{"formula": "AuZr3C", "sg": "Cmcm, #63", "case": "neutral gold-on-zirconium antisite (14-fold site), 30-atom cell", "xc": "HSE06 hybrid DFT", "density of electronic states g(E) within roughly 0.4 eV on either side of the Fermi level [states/eV per atom]": 0.498}
{"formula": "RuB2", "sg": "Pmmn", "case": "Lu substituting for Ru, 1 in 8", "xc": "HSE06 hybrid DFT", "density of electronic states g(E) within roughly 0.4 eV on either side of the Fermi level [states/eV per atom]": 0.189}
{"formula": "TiCu2Al", "sg": "Fm-3m", "case": "Si substituting for Al, 1 in 8", "xc": "HSE06 hybrid DFT", "density of electronic states g(E) within roughly 0.4 eV on either side of the Fermi level [states/eV per atom]": 0.342}
{"formula": "YLaMg", "sg": "I4mm, #107", "xc": "r²SCAN+SOC", "density of electronic states g(E) within roughly 0.4 eV on either side of the Fermi level [states/eV per atom]": 1.162}
{"formula": "Sn6Te5", "sg": "C2/m, #12", "xc": "DFT (PBEsol)", "density of electronic states g(E) within roughly 0.4 eV on either side of the Fermi level [states/eV per atom]": 0.389}
{"formula": "antiperovskite ZnNi3C", "case": "zinc-site lithium, 1 in 8", "xc": "HSE06 hybrid DFT", "density of electronic states g(E) within roughly 0.4 eV on either side of the Fermi level [states/eV per atom]": 0.425}
{"formula": "Ga12ZrSc3", "sg": "P4/mmm, #123", "case": "neutral vacancy on the scandium sublattice (site 1 of 2), 32-atom cell", "xc": "SOGGA", "density of electronic states g(E) within roughly 0.4 eV on either side of the Fermi level [states/eV per atom]": 0.400}
{"formula": "ZrSc2S3", "sg": "P63/mmc, #194", "xc": "DFT (PBEsol)", "density of electronic states g(E) within roughly 0.4 eV on either side of the Fermi level [states/eV per atom]": 0.459}
{"formula": "Ga3Mg", "sg": "Pm-3m, #221", "xc": "r²SCAN-L", "remark": "doubtful", "density of electronic states g(E) within roughly 0.4 eV on either side of the Fermi level [states/eV per atom]": 0.411}
{"formula": "Ag4Sb3AsSe4", "sg": "Pm, #6", "xc": "WC", "density of electronic states g(E) within roughly 0.4 eV on either side of the Fermi level [states/eV per atom]": 0.119}
{"formula": "AlGa3P2Sb2", "sg": "Cm, #8", "xc": "r2SCAN meta-GGA", "density of electronic states g(E) within roughly 0.4 eV on either side of the Fermi level [states/eV per atom]": 0.040}
{"formula": "La2AlGe2", "sg": "P4/mbm", "case": "neutral Ge vacancy, 30-atom cell", "xc": "DFT (PBEsol)", "density of electronic states g(E) within roughly 0.4 eV on either side of the Fermi level [states/eV per atom]": 0.521}